First-principles data

ωB97M-V//ωB97X-D3(BJ) gives cleavage of the GeH(OH)2–OH bond in gas-phase GeH(OH)3 (remark: not checked against measurements) a bond strength (BDE, 0 K) of 4.46 eV.
PBE0-D3(BJ)//ωB97X-D3(BJ) gives the gas-phase dissociation CH2=CMeCOOMe → CH3C(CH2)CO2 + CH3 (parent molecule: methyl methacrylate) (remark: not checked against measurements) a bond strength (BDE, 0 K) of 3.52 eV.
r2SCAN-D4//ωB97X-D3(BJ) gives the dissociation of LaHCl2 into LaCl2 and H in the gas phase (remark: not checked against measurements) a bond strength (BDE, 0 K) of 2.79 eV.
ωB97M-V//ωB97X-D3(BJ) predicts that the gas-phase dissociation AlMe3(OH2) → AlMe3 + H2O (remark: not checked against measurements) has a bond strength (BDE, 0 K) of 0.66 eV.
ωB97M-V//ωB97X-D3(BJ) gives cleavage of the ZnCl–SiH3O bond in gas-phase ZnCl(OSiH3) (remark: not checked against measurements) a bond strength (BDE, 0 K) of 4.35 eV.
PBE0-D3(BJ)//ωB97X-D3(BJ) gives the gas-phase dissociation MoOCl(NEt2) → MoO(NEt2) + Cl (remark: not checked against measurements; a ground state's spin is unsure) a bond strength (BDE, 0 K) of 4.42 eV.
r2SCAN-D4//ωB97X-D3(BJ) gives cleavage of the SiH–NCO bond in gas-phase SiH(NCO) (remark: not checked against measurements) a bond strength (BDE, 0 K) of 4.60 eV.
PBE0-D3(BJ)//ωB97X-D3(BJ) predicts that the gas-phase dissociation dmap → (CH3)2NCH2C(O)CH3 + H (parent molecule: 1-dimethylamino-2-propoxyl radical) (remark: not checked against measurements) has a bond strength (BDE, 0 K) of 0.76 eV.
r2SCAN-D4//ωB97X-D3(BJ) predicts that the gas-phase dissociation PH2(SMe) → PH2 + SMe (remark: not checked against measurements) has a bond strength (BDE, 0 K) of 2.58 eV.
ωB97M-V//ωB97X-D3(BJ) predicts that the gas-phase dissociation Ir(EtCp)(cod) → Ir(cod) + EtCp (cod: 1,5-cyclooctadiene) (remark: not checked against measurements) has a bond strength (BDE, 0 K) of 5.12 eV.
B2GP-PLYP-D3(BJ)//ωB97X-D3(BJ) predicts that the gas-phase dissociation Si(OMe)2(OiPr) → Si(OMe)(OiPr) + OCH3 (remark: not checked against measurements) has a bond strength (BDE, 0 K) of 2.85 eV.
r2SCAN-D4//ωB97X-D3(BJ) predicts that the gas-phase dissociation AlBr3(NHMe2) → AlBr3 + HNMe2 (remark: not checked against measurements) has a bond strength (BDE, 0 K) of 1.80 eV.
r2SCAN-D4//ωB97X-D3(BJ) predicts that the gas-phase dissociation Rh(OH)2 → Rh(OH) + OH (remark: not checked against measurements) has a bond strength (BDE, 0 K) of 3.43 eV.
r2SCAN-D4//ωB97X-D3(BJ) predicts that the gas-phase dissociation GaCl2(NMe2) → GaCl2 + NMe2 (remark: not checked against measurements) has a bond strength (BDE, 0 K) of 2.90 eV.
PBE0-D3(BJ)//ωB97X-D3(BJ) gives the dissociation of Cl2O into ClO and Cl in the gas phase (remark: not checked against measurements) a bond strength (BDE, 0 K) of 1.35 eV.
r2SCAN-D4//ωB97X-D3(BJ) gives the dissociation of GaHFCl into GaFCl and H in the gas phase (remark: not checked against measurements) a bond strength (BDE, 0 K) of 3.22 eV.
PBE0-D3(BJ)//ωB97X-D3(BJ) gives cleavage of the SnF(OH)2–OH bond in gas-phase SnF(OH)3 (remark: not checked against measurements) a bond strength (BDE, 0 K) of 3.54 eV.
PBE0-D3(BJ)//ωB97X-D3(BJ) gives the gas-phase dissociation Te(iPr)F → Te(iPr) + F (remark: not checked against measurements; a structure keeps a stray imaginary mode) a bond strength (BDE, 0 K) of 3.48 eV.
PBE0-D3(BJ)//ωB97X-D3(BJ) gives the dissociation of SF5Cl into SF5 and Cl in the gas phase (remark: not checked against measurements) a bond strength (BDE, 0 K) of 2.38 eV.
PBE0-D3(BJ)//ωB97X-D3(BJ) predicts that the gas-phase dissociation Hf(NMe2)2(NEtMe) → Hf(NMe2)2 + NEtMe (remark: not checked against measurements) has a bond strength (BDE, 0 K) of 3.73 eV.
CCSD(T)//ωB97X-D3(BJ) gives the dissociation of SiFCl2I into SiCl2I and F in the gas phase (remark: not checked against measurements) a bond strength (BDE, 0 K) of 6.50 eV.
B2GP-PLYP-D3(BJ)//ωB97X-D3(BJ) predicts that the gas-phase dissociation TiF4(thf) → TiF3(thf) + F (thf: tetrahydrofuran) (remark: not checked against measurements) has a bond strength (BDE, 0 K) of 5.36 eV.
ωB97M-V//ωB97X-D3(BJ) gives the gas-phase dissociation SnMe2Br → SnMeBr + CH3 (remark: not checked against measurements) a bond strength (BDE, 0 K) of 1.39 eV.
r2SCAN-D4//ωB97X-D3(BJ) predicts that the gas-phase dissociation Ni(C2Me2)(CO)2 → Ni(C2Me2)(CO) + CO (C2Me2: 2-butyne) (remark: not checked against measurements) has a bond strength (BDE, 0 K) of 1.96 eV.
ωB97M-V//ωB97X-D3(BJ) gives cleavage of the W(CO)–NO bond in gas-phase W(CO)(NO) (remark: not checked against measurements; unsure, as CCSD(T) disagrees; a ground state's spin is unsure) a bond strength (BDE, 0 K) of 3.14 eV.
B2GP-PLYP-D3(BJ)//ωB97X-D3(BJ) gives the gas-phase dissociation Rh(NH2)(chd) → Rh(chd) + NH2 (chd: 1,3-cyclohexadiene) (remark: not checked against measurements) a bond strength (BDE, 0 K) of 3.78 eV.
PBE0-D3(BJ)//ωB97X-D3(BJ) predicts that the gas-phase dissociation ZnCl2(py) → ZnCl(py) + Cl (py: pyridine) (remark: not checked against measurements) has a bond strength (BDE, 0 K) of 4.69 eV.
B2GP-PLYP-D3(BJ)//ωB97X-D3(BJ) predicts that the dissociation of AlHCl into AlCl and H in the gas phase (remark: not checked against measurements) has a bond strength (BDE, 0 K) of 1.47 eV.
r2SCAN-D4//ωB97X-D3(BJ) predicts that the gas-phase dissociation NEt2 → CH3CH2NCH2 + CH3 (parent molecule: diethylaminyl radical) (remark: not checked against measurements) has a bond strength (BDE, 0 K) of 1.06 eV.
ωB97M-V//ωB97X-D3(BJ) predicts that the gas-phase dissociation RhMe(CO)3 → Rh(CO)3 + CH3 (remark: not checked against measurements) has a bond strength (BDE, 0 K) of 2.42 eV.
r2SCAN-D4//ωB97X-D3(BJ) predicts that the dissociation of ReOF2 into ReOF and F in the gas phase (remark: not checked against measurements) has a bond strength (BDE, 0 K) of 5.60 eV.
PBE0-D3(BJ)//ωB97X-D3(BJ) predicts that the gas-phase dissociation Ta(NEt)Br3 → TaBr3 + NEt (remark: not checked against measurements; a ground state's spin is unsure) has a bond strength (BDE, 0 K) of 6.14 eV.